r2SCAN+rVV10 run on α-cristobalite SiO2(101) with single silanols (one OH per surface Si) at 4.9 per nm², reaction O-AlEt2* → O-Al(CH2CH2)* + C2H6 (hydrogen transfer between ligands; following O-H* + AlEt3 → O-AlEt2* + C2H6; the grafted Al is bonded to one O and one OH of the surface), cell cross-section 1.63 nm² parallel to the surface (remark: not checked against measurements) finished: reaction energy with products at infinite separation = 1.85 eV, ΔE_rxn (adsorbed products, before desorption) = 1.58 eV, ΔE_des of the gaseous product = 0.27 eV
DFT (PBEsol) run on Mo monomer on a monolayer of Ru strained pseudomorphically to Ta(110) (remark: the clean slab's structure differs between functionals; the added element's arrangement is assumed) finished: nearest-neighbour distance to Ru at the saddle point for the most facile hop = 2.33 Å, adatom height at the transition state of the easiest hop, relative to the clean surface's outermost atom = 0.46 Å, Bader charge in the transition state (TS) of the easiest hop = 0.29 e, abs(ms) of the adatom from Hirshfeld partitioning, saddle point of the lowest-barrier hop = 0.00 μB
DFT (r2SCAN) run on amorphous InGaZnO4 of low density (4.75 g/cm³), O atom (bonded to 2 In and 1 Zn; 3.23 Å from the defect) at an O vacancy (charge +2; the missing O was bonded to 3 In; nearest metals In at 2.3 Å, In at 2.5 Å, In at 2.7 Å, Ga at 3.2 Å and Ga at 3.6 Å) (remark: not checked against measurements; a learned potential made the glass; without the cell's charged background, about 0.2 eV higher per unit of positive charge; with the core hole its sign may differ) finished: initial-state ΔBE(O 1s) vs. the O mean in the defect-free film = 0.33 eV, initial-state chemical shift of the O 1s XPS binding energy from the same atom's defect-free value = 0.51 eV
TASK run on near-interfacial (V_O + NH) defect in a-SiO2/a-InGaZnO4 heterostructure model 2, 0.5 Å into the a-InGaZnO4 from interface 1 (remark: one site in one model; shallow levels aren't counted) finished: stable charge state at the VBM of amorphous InGaZnO4 = 1 e, thermodynamically stable charge state for EF at the a-InGaZnO4 CBM = 0.00 e